Relaxed structures from a DFT study of C on P's site at the P core of the 90° Shockley partial in InP (F-43m)

They can include metastable forms and reference structures, such as a clean host or a free molecule. Learned potentials proposed many of the starting structures, and made any amorphous part.

The defect in the dipole's cell (CIn288P287, net moment 1 μB), relaxed in r2SCAN:
576
Lattice="20.4103 -20.5032 0.021 22.9027 20.5032 -0.0398 0 0 16.707" pbc="T T T"
P 11.417 -10.675 0.022
P 21.138 -7.263 0.003
P 28.307 -7.263 0
In 8.951 -6.378 0.015
In 23.549 -6.399 0.001
In 30.709 -6.425 0.002
P 8.853 -3.818 0.015
P 23.7 -3.838 -0.003
In 33.343 -3.238 0.002
In 3.958 -2.984 0.004
In 18.932 -2.988 -0.002
P 19.352 -0.45 -0.007
In 8.18 0.422 0.043
P 36.876 2.91 -0.019
P 22.068 2.99 -0.011
In 17.373 3.913 -0.006
In 24.488 3.864 -0.013
P 24.597 6.42 -0.006
P 31.881 6.356 0.04
P 17.433 6.454 0.004
In 34.307 7.242 -0.008
In 19.828 7.289 -0.005
In 27.019 7.262 0
P 12.647 9.81 -0.015
P 19.836 9.837 0.003
P 27.052 9.824 -0.006
In 15.025 10.693 0.011
In 22.232 10.696 -0.009
In 29.472 10.677 0.007
P 14.971 13.237 0.046
P 29.44 13.242 -0.015
P 22.178 13.252 -0.017
In 17.369 14.039 0.003
In 24.581 14.102 -0.023
P 3.548 -0.441 0.054
In 31.868 3.774 0.113
In 14.551 0.606 0.187
P 33.945 -0.693 0.862
In 12.032 0.609 1.484
P 36.008 -0.644 1.731
P 12.75 -3.726 1.935
In 12.671 -6.31 2.032
P 30.049 -0.501 1.999
In 25.389 0.443 1.99
In 40.841 0.44 2.029
P 11.424 3.051 2.015
In 6.753 3.902 2.033
In 9.065 7.294 2.03
P 20.813 16.645 2.038
In 23.203 17.506 2.04
P 22.845 20.057 2.039
P 17.624 -17.512 2.084
In 20.032 -16.651 2.09
P 19.913 -14.096 2.091
P 27.084 -14.058 2.068
In 15.027 -13.276 2.095
In 22.318 -13.239 2.089
P 15.036 -10.693 2.092
P 22.289 -10.682 2.087
P 29.45 -10.673 2.077
In 31.86 -9.88 2.087
In 10.214 -9.775 2.116
In 17.463 -9.829 2.094
In 24.689 -9.818 2.086
P 31.849 -7.35 2.085
P 17.518 -7.26 2.099
P 24.727 -7.263 2.085
P 10.231 -7.186 2.102
In 19.946 -6.406 2.093
In 27.13 -6.416 2.081
P 27.264 -3.86 2.065
P 5.219 -3.821 2.104
P 20.101 -3.844 2.098
In 36.502 -3.165 2.093
In 22.53 -2.97 2.081
In 29.68 -3.05 2.058
In 7.641 -2.927 2.139
In 15.276 -2.939 2.061
P 15.879 -0.442 2.119
P 22.942 -0.428 2.059
In 4.778 0.433 2.128
In 18.264 0.439 2.103
P 4.394 2.978 2.07
P 18.499 2.992 2.083
P 25.705 2.991 2.063
In 35.543 3.7 2.067
In 28.165 3.818 2.071
In 20.898 3.859 2.082
In 13.786 3.961 2.051
P 35.508 6.304 2.065
P 21 6.414 2.085
P 28.241 6.387 2.082
P 13.838 6.49 2.081
In 30.676 7.231 2.134
In 16.239 7.296 2.087
In 23.403 7.281 2.085
P 16.229 9.84 2.097
P 23.433 9.839 2.082
P 30.704 9.815 2.097
In 18.627 10.671 2.091
In 25.844 10.695 2.082
P 18.579 13.219 2.092
P 25.809 13.257 2.07
In 20.961 14.09 2.073
In 28.224 14.119 2.076
In 34.237 -6.521 2.216
P 33.038 2.854 2.238
P 34.135 -3.989 2.315
P 7.239 -0.384 2.252
In 32.378 0.364 2.603
P 12.317 -0.427 3.874
In 28.839 0.419 4.035
In 37.073 0.415 3.971
In 11.632 -2.901 4.092
P 26.448 -0.441 4.129
P 39.563 -0.441 4.051
In 1.133 0.431 4.148
P 14.921 2.986 4.122
P 36.848 2.962 4.143
P 7.882 3.106 4.143
In 39.285 3.83 4.126
In 10.268 3.957 4.116
P 10.257 6.491 4.121
P 24.427 16.648 4.135
In 19.626 17.52 4.126
P 21.228 -17.521 4.178
In 23.624 -16.657 4.18
P 16.276 -14.11 4.178
P 23.506 -14.105 4.178
In 18.695 -13.251 4.177
In 25.9 -13.245 4.172
P 11.421 -10.691 4.194
P 18.678 -10.689 4.177
P 25.855 -10.696 4.175
In 28.252 -9.865 4.169
In 13.833 -9.778 4.172
In 21.092 -9.831 4.176
P 21.144 -7.271 4.175
P 28.252 -7.327 4.174
P 13.862 -7.19 4.152
In 30.669 -6.593 4.18
In 16.312 -6.37 4.183
In 23.552 -6.403 4.171
In 9.027 -6.254 4.193
P 30.645 -4.072 4.16
P 37.693 -3.907 4.203
P 16.433 -3.803 4.191
P 23.703 -3.846 4.164
P 9.06 -3.643 4.197
In 3.929 -2.997 4.18
In 18.904 -2.967 4.18
In 26.118 -2.991 4.15
P 3.545 -0.451 4.173
P 19.346 -0.43 4.229
In 14.716 0.421 4.202
In 21.786 0.439 4.174
P 29.357 2.941 4.182
P 22.081 2.989 4.166
In 17.31 3.853 4.162
In 24.503 3.855 4.156
P 31.881 6.331 4.239
P 17.4 6.409 4.175
P 24.612 6.418 4.166
In 34.31 7.22 4.16
In 12.653 7.305 4.169
In 19.8 7.258 4.172
In 27.034 7.275 4.167
P 12.639 9.838 4.174
P 19.822 9.811 4.175
P 27.077 9.846 4.166
In 15.048 10.629 4.209
In 22.217 10.681 4.169
In 29.5 10.722 4.176
P 22.169 13.238 4.161
P 29.506 13.307 4.159
In 17.39 14.044 4.189
In 24.57 14.092 4.156
In 31.858 3.743 4.323
P 15.02 13.163 4.267
In 32.942 -3.136 4.436
In 8.349 0.594 4.372
P 32.265 -0.646 5.107
In 10.866 0.601 5.674
P 30.189 -0.635 5.942
P 36.132 -0.505 6.132
In 40.815 0.428 6.141
In 29.601 -3.129 6.239
In 25.363 0.454 6.247
P 11.431 3.049 6.18
In 28.133 3.846 6.245
In 13.821 3.878 6.223
P 13.832 6.427 6.241
In 9.066 7.289 6.223
P 25.799 13.242 6.243
In 20.966 14.095 6.248
In 28.213 14.098 6.24
P 20.826 16.653 6.223
In 23.213 17.518 6.225
P 22.852 20.07 6.19
P 17.6 -17.521 6.259
In 20.016 -16.664 6.265
P 19.902 -14.105 6.269
P 27.084 -14.062 6.274
In 15.07 -13.231 6.267
In 22.31 -13.25 6.268
P 15.054 -10.661 6.256
P 22.278 -10.691 6.268
P 29.451 -10.673 6.262
In 31.856 -9.866 6.29
In 10.217 -9.782 6.28
In 17.48 -9.818 6.263
In 24.678 -9.827 6.261
P 17.532 -7.256 6.257
P 24.712 -7.274 6.264
P 31.844 -7.33 6.301
P 10.23 -7.191 6.278
In 19.958 -6.404 6.262
In 27.118 -6.447 6.266
In 12.67 -6.312 6.264
P 27.202 -3.895 6.261
P 5.196 -3.848 6.261
P 20.115 -3.846 6.256
P 12.74 -3.723 6.27
In 36.499 -3.056 6.277
In 22.547 -2.979 6.258
In 7.611 -2.941 6.263
In 15.247 -2.919 6.301
P 7.015 -0.442 6.315
P 22.947 -0.437 6.261
In 4.634 0.432 6.288
In 18.12 0.444 6.307
P 4.385 2.986 6.254
P 18.475 2.989 6.256
P 25.689 3 6.254
In 20.887 3.847 6.25
In 35.637 3.829 6.276
In 6.756 3.895 6.259
P 20.993 6.406 6.259
P 28.232 6.407 6.263
P 35.556 6.393 6.253
In 30.668 7.247 6.305
In 16.228 7.262 6.271
In 23.399 7.27 6.252
P 16.235 9.806 6.299
P 23.427 9.83 6.256
P 30.701 9.825 6.269
In 18.631 10.653 6.267
In 25.84 10.68 6.252
P 18.59 13.201 6.268
In 34.236 -6.517 6.372
P 15.653 -0.378 6.418
P 33.219 2.923 6.431
P 34.177 -3.975 6.475
In 33.846 0.442 6.817
P 10.571 -0.445 8.051
In 29.149 0.423 8.195
In 37.36 0.394 8.172
In 25.895 -13.199 8.348
In 28.279 -9.813 8.349
P 13.894 -7.235 8.329
In 16.335 -6.401 8.35
P 16.484 -3.843 8.346
In 18.934 -2.987 8.349
In 11.272 -2.922 8.263
P 39.751 -0.457 8.277
P 19.352 -0.449 8.346
P 26.651 -0.433 8.261
In 1.11 0.426 8.35
In 21.764 0.443 8.331
P 36.877 2.929 8.348
P 7.933 2.987 8.324
P 22.067 2.991 8.342
P 29.393 2.968 8.312
P 14.989 3.116 8.338
In 39.289 3.845 8.324
In 10.29 3.91 8.28
In 24.488 3.864 8.339
P 24.596 6.42 8.346
P 10.254 6.451 8.303
In 34.307 7.237 8.347
In 12.655 7.266 8.33
P 12.646 9.802 8.343
P 27.051 9.823 8.346
In 22.23 10.697 8.346
P 29.439 13.241 8.337
P 22.177 13.254 8.341
In 24.581 14.103 8.333
P 24.445 16.661 8.318
In 19.628 17.487 8.325
P 21.221 -17.523 8.355
In 23.615 -16.656 8.36
P 16.28 -14.096 8.361
P 23.512 -14.098 8.356
In 18.699 -13.241 8.36
P 11.417 -10.679 8.375
P 18.676 -10.678 8.358
P 25.875 -10.652 8.35
In 13.842 -9.809 8.352
In 21.092 -9.822 8.356
P 21.141 -7.261 8.356
P 28.307 -7.262 8.357
In 8.95 -6.379 8.368
In 23.554 -6.397 8.355
In 30.712 -6.43 8.387
P 30.788 -3.866 8.368
P 37.684 -3.931 8.357
P 8.852 -3.819 8.367
P 23.712 -3.836 8.353
In 3.954 -2.985 8.359
In 26.129 -2.964 8.353
P 3.546 -0.442 8.409
In 8.179 0.42 8.396
In 17.372 3.916 8.35
P 31.885 6.342 8.394
P 17.43 6.458 8.365
In 19.827 7.288 8.351
In 27.019 7.261 8.353
P 19.834 9.837 8.361
In 15.04 10.644 8.391
In 29.472 10.675 8.358
P 14.998 13.187 8.449
In 17.386 14.027 8.352
In 14.55 0.607 8.54
In 31.875 3.757 8.474
In 33.194 -3.099 8.669
P 33.939 -0.622 9.259
In 12.031 0.609 9.838
P 36.013 -0.649 10.092
P 12.749 -3.725 10.287
In 25.393 0.443 10.344
P 17.625 -17.511 10.441
In 20.033 -16.651 10.446
P 19.914 -14.096 10.445
P 27.085 -14.057 10.422
In 22.319 -13.239 10.444
P 15.036 -10.693 10.446
P 22.289 -10.682 10.442
P 29.452 -10.671 10.432
In 31.861 -9.876 10.446
In 17.463 -9.829 10.448
In 24.69 -9.817 10.443
P 24.728 -7.263 10.441
In 19.946 -6.406 10.445
In 27.131 -6.417 10.443
In 12.671 -6.31 10.385
P 27.263 -3.861 10.44
P 20.101 -3.843 10.449
In 22.53 -2.969 10.431
In 15.276 -2.939 10.413
P 30.066 -0.503 10.368
P 22.945 -0.427 10.41
In 40.844 0.441 10.394
P 4.395 2.978 10.424
P 18.498 2.992 10.437
P 25.706 2.992 10.415
P 11.424 3.051 10.371
In 35.539 3.701 10.44
In 28.166 3.816 10.427
In 6.754 3.903 10.386
In 20.898 3.86 10.436
In 13.785 3.961 10.407
P 35.508 6.305 10.423
P 21 6.415 10.44
P 28.242 6.386 10.434
P 13.838 6.49 10.439
In 9.066 7.295 10.385
In 23.403 7.281 10.437
P 23.433 9.84 10.435
P 30.704 9.814 10.447
In 25.844 10.695 10.434
P 25.809 13.257 10.425
In 20.96 14.091 10.433
In 28.224 14.119 10.428
P 20.814 16.646 10.428
In 23.204 17.506 10.408
P 22.847 20.057 10.396
In 15.027 -13.276 10.451
In 10.214 -9.775 10.467
P 17.518 -7.26 10.452
P 31.852 -7.346 10.459
P 10.231 -7.185 10.454
P 5.219 -3.821 10.457
In 36.499 -3.175 10.474
In 29.676 -3.047 10.481
In 7.641 -2.927 10.492
P 15.878 -0.442 10.472
In 4.779 0.434 10.481
In 18.263 0.44 10.455
In 30.677 7.23 10.482
In 16.239 7.296 10.456
P 16.229 9.841 10.49
In 18.627 10.673 10.451
P 18.577 13.221 10.454
In 34.239 -6.515 10.598
P 7.24 -0.384 10.606
P 33.036 2.85 10.612
P 34.144 -3.987 10.819
In 32.378 0.361 11.059
P 12.317 -0.427 12.229
In 11.633 -2.901 12.445
P 39.556 -0.44 12.407
In 28.841 0.417 12.398
In 37.058 0.393 12.36
P 21.232 -17.52 12.532
In 23.627 -16.655 12.534
P 16.275 -14.114 12.532
P 23.509 -14.103 12.532
In 18.694 -13.253 12.531
In 25.903 -13.243 12.527
P 11.421 -10.686 12.547
P 18.677 -10.691 12.53
P 25.86 -10.694 12.53
In 28.258 -9.861 12.527
In 13.834 -9.776 12.525
In 21.091 -9.832 12.529
P 21.141 -7.272 12.528
P 28.256 -7.324 12.531
P 13.862 -7.188 12.506
In 16.312 -6.37 12.536
In 23.548 -6.403 12.525
In 9.028 -6.253 12.546
P 30.723 -4.058 12.545
P 16.431 -3.803 12.544
P 23.691 -3.847 12.519
P 9.061 -3.643 12.549
In 3.933 -2.996 12.536
In 18.902 -2.967 12.531
In 26.101 -2.989 12.512
P 3.548 -0.449 12.529
P 26.447 -0.44 12.484
In 1.136 0.432 12.504
In 21.786 0.439 12.525
P 29.357 2.942 12.538
P 36.847 2.949 12.506
P 14.922 2.986 12.477
P 22.081 2.989 12.518
P 7.884 3.11 12.497
In 39.281 3.825 12.482
In 17.312 3.85 12.518
In 24.503 3.856 12.508
In 10.27 3.963 12.47
P 17.403 6.405 12.536
P 24.613 6.419 12.518
P 10.26 6.498 12.476
In 34.309 7.227 12.515
In 12.656 7.316 12.526
In 19.801 7.26 12.528
In 27.034 7.275 12.519
P 12.643 9.849 12.531
P 19.823 9.813 12.533
P 27.077 9.846 12.517
In 22.218 10.68 12.524
In 29.5 10.723 12.527
P 22.17 13.236 12.518
P 29.506 13.307 12.511
In 17.367 14.059 12.54
In 24.57 14.091 12.511
P 24.433 16.647 12.495
In 19.587 17.519 12.507
In 30.668 -6.575 12.562
P 37.651 -3.896 12.606
P 19.346 -0.431 12.58
In 14.716 0.42 12.556
P 31.878 6.346 12.593
In 15.037 10.686 12.588
In 8.35 0.597 12.724
In 31.854 3.763 12.683
P 14.989 13.22 12.682
In 33.056 -3.258 13.104
P 32.262 -0.694 13.532
In 10.869 0.604 14.03
P 30.169 -0.651 14.312
P 36.077 -0.558 14.481
In 40.813 0.425 14.493
P 11.431 3.052 14.533
P 22.851 20.071 14.543
P 17.603 -17.523 14.612
In 20.017 -16.664 14.618
P 19.902 -14.106 14.622
P 27.095 -14.052 14.627
In 22.309 -13.25 14.621
In 15.071 -13.229 14.621
P 15.054 -10.66 14.61
P 22.277 -10.692 14.621
P 29.477 -10.649 14.615
In 10.216 -9.778 14.634
In 17.48 -9.818 14.617
In 24.677 -9.829 14.614
In 31.883 -9.81 14.643
P 17.53 -7.256 14.61
P 24.705 -7.277 14.617
P 10.231 -7.188 14.632
In 27.11 -6.452 14.62
In 19.956 -6.404 14.615
In 12.67 -6.311 14.618
P 27.19 -3.901 14.612
P 5.201 -3.848 14.615
P 20.107 -3.847 14.609
P 12.74 -3.722 14.624
In 29.593 -3.156 14.594
In 36.231 -3.174 14.637
In 22.536 -2.978 14.611
In 7.615 -2.94 14.616
P 22.943 -0.437 14.613
In 4.639 0.437 14.642
In 25.356 0.457 14.599
P 4.391 2.991 14.608
P 18.478 2.985 14.609
P 25.686 3.002 14.607
In 20.889 3.846 14.603
In 28.131 3.849 14.599
In 35.637 3.836 14.629
In 6.761 3.904 14.613
In 13.822 3.881 14.576
P 13.834 6.43 14.594
P 20.997 6.404 14.612
P 28.231 6.411 14.616
P 35.557 6.399 14.606
In 9.077 7.31 14.577
In 16.227 7.273 14.625
In 23.402 7.269 14.605
P 23.431 9.828 14.609
P 30.7 9.833 14.623
In 18.629 10.666 14.62
In 25.842 10.68 14.606
P 18.579 13.21 14.621
P 25.801 13.241 14.596
In 20.956 14.092 14.602
In 28.215 14.098 14.593
P 20.825 16.65 14.578
In 23.209 17.518 14.579
P 31.911 -7.275 14.65
In 34.236 -6.178 14.741
In 15.248 -2.92 14.655
P 7.019 -0.44 14.668
In 18.121 0.44 14.66
In 30.664 7.257 14.659
P 16.235 9.816 14.652
C 34.208 -3.969 14.819
P 15.654 -0.379 14.771
P 33.215 2.949 14.783
In 33.835 0.474 15.189
P 10.571 -0.445 16.405
In 29.136 0.424 16.533
In 37.34 0.362 16.49
In 11.274 -2.922 16.618
P 39.741 -0.458 16.623
P 26.638 -0.433 16.613
In 10.291 3.914 16.633
P 21.222 -17.523 16.707
In 23.616 -16.655 16.713
P 16.278 -14.102 16.713
P 23.513 -14.097 16.709
In 18.696 -13.244 16.713
In 25.896 -13.198 16.7
P 18.674 -10.68 16.711
P 25.878 -10.651 16.702
In 13.842 -9.808 16.706
In 21.089 -9.824 16.709
In 28.283 -9.812 16.697
P 13.894 -7.234 16.683
In 16.335 -6.401 16.704
P 30.844 -3.868 16.686
P 37.64 -3.925 16.668
P 16.483 -3.844 16.701
In 26.113 -2.964 16.697
In 1.112 0.426 16.701
In 21.763 0.442 16.685
P 7.935 2.99 16.678
P 29.39 2.97 16.665
P 14.99 3.115 16.691
In 39.283 3.837 16.673
P 10.257 6.455 16.656
In 12.657 7.274 16.679
P 24.451 16.66 16.666
In 19.586 17.485 16.651
